DFT results

[PET-OMAD-S (machine-learned potential)] La2AgSi2 (C2/m): shear modulus (Hill average) = 41.24 GPa, Young's modulus (Hill average) = 102.7 GPa, Poisson's ratio (Hill average) = 0.245, longitudinal speed of sound in a polycrystal = 4.382 km/s, transverse speed of sound in a polycrystal = 2.546 km/s, elastic Debye temperature = 295.4 K